Simulation summary

r2SCAN ΔSCF on r2SCAN+rVV10 geometries predicts that a C atom (in C7H9Ru; bonded to 3 C and Ru) of the adsorbed product of the step O-H* + Ru(EtCp)2 → O-Ru(EtCp)* + EtCpH on hydroxylated (0001) surface of α-Al2O3 with a bridging OH density of 15.3 nm⁻² (coverage 0.73 per nm²) (remark: not checked against measurements; the product may have lower forms) has a core-level C 1s binding-energy shift (relative to C bonded to 3 C and Ru in gaseous Ru(EtCp)2) of -1.10 eV, an initial-state part of the C 1s shift (relative to C bonded to 3 C and Ru in gaseous Ru(EtCp)2) of -0.53 eV and a final-state (screening) part of the C 1s shift (relative to C bonded to 3 C and Ru in gaseous Ru(EtCp)2) of -0.57 eV.
HSE06 ΔSCF on r2SCAN geometries predicts that S substituting for Si (S_Si) in 4H-CSi (4H polytype, charge 0, on the Si site with 4 C at 1.88 to 1.89 Å, atom: C with 1 S at 1.80 Å and 3 Si at 1.87 to 1.95 Å, 1.8 Å from the defect) (remark: such values missed their lab check) has a C 1s BE shift referenced to the same crystallographic site in the pristine host of 1.31 eV and a C 1s binding energy minus its site-averaged value in the defect-free lattice of 1.28 eV.
RPBE ΔSCF on r2SCAN+rVV10 geometries gives a C atom (in C2H5Ga; bonded to 2 H, C and Ga) of reacted GaEt3 (split into C2H5Ga (on Al and Ru) and 2 × C2H5 (on Ru)) on RuAl(110) (clean surface) (coverage 1.00 per nm²) (remark: not checked against measurements; other products may be lower) a core-level C 1s binding-energy shift (relative to C bonded to 2 H, C and Ga in gaseous GaEt3, after adding the adsorbate-free surface's work function) of -0.87 eV.
PBEsol ΔSCF on r2SCAN+rVV10 geometries gives a C atom (in a molecule with no bond to the surface; bonded to 2 H and 2 C) of intact adsorbed (3-aminopropyl)triethoxysilane on (101)-oriented α-cristobalite SiO2 with a single-silanol surface concentration of 4.9 × 10¹⁴ cm⁻² (coverage 0.61 per nm²) (remark: not checked against measurements) a core-level C 1s binding-energy shift (relative to C bonded to 2 H and 2 C in gaseous APTES) of 0.41 eV.
PBEsol ΔSCF on r2SCAN+rVV10 geometries gives a C atom (in C3H9Si; bonded to 3 H and Si; one of 3 alike) of reacted SiMe3Cl (split into C3H9Si (on O) and Cl (on Zn)) on hydroxylated w-ZnO(0001) with a bridging OH coverage of 5.6 nm⁻² (coverage 0.92 per nm²) (remark: not checked against measurements; the slab has an unscreened polarization field; other products may be lower) a shift of the carbon 1s binding energy from that of carbon bonded to 3 H and one Si in trimethylsilyl chloride vapour of -2.83 eV.
r2SCAN ΔSCF on r2SCAN+rVV10 geometries gives a C atom (in C4MoO4; bonded to O and Mo, and to Ir of the surface) of reacted Mo(CO)6 (split into C4MoO4 (on Ir) and 2 × CO (on Ir)) on bare Ir(111) (coverage 0.98 per nm²) (remark: not checked against measurements; other products may be lower) a chemical shift ΔEb of the C 1s photoelectron line after adding the work function of the surface without adsorbates, taking C attached to O and Mo in gas-phase Mo hexacarbonyl as zero of -2.45 eV, an initial-state part of the C 1s shift (relative to C bonded to O and Mo in gaseous hexacarbonylmolybdenum, after adding the adsorbate-free surface's work function) of 0.31 eV and a final-state (screening) part of the C 1s shift (relative to C bonded to O and Mo in gaseous hexacarbonylmolybdenum, after adding the adsorbate-free surface's work function) of -2.76 eV.
r2SCAN ΔSCF on r2SCAN+rVV10 geometries gives a C atom (bonded to 2 O and C) of intact adsorbed acetic acid on GaAs(110) (clean surface) (coverage 0.74 per nm²) (remark: not checked against measurements; less sure, as electrons probably drifted into a level that the hole pulls down) a C 1s CLS vs. the C site with 2 O and one C as bonded neighbors in gas-phase AcOH of -1.61 eV and a final-state contribution to the C 1s core-level shift relative to C bonded to 2 O and C in gas-phase AcOH of -3.37 eV.
PBEsol ΔSCF on r2SCAN+rVV10 geometries predicts that a C atom (in C2H6Al; bonded to 3 H and Al; one of 2 alike) of reacted AlMe3 (split into C2H6AlF (with F from the slab, with no bond to the surface) and CH3 (on Si)) on β-Si3N4(0001) with 6.0 F and 6.0 NH per nm² (coverage 0.67 per nm²) (remark: not checked against measurements; other products may be lower) has a C 1s XPS chemical shift vs. gas-phase Al(CH3)3 (its C bonded to 3 H and Al) of -0.19 eV.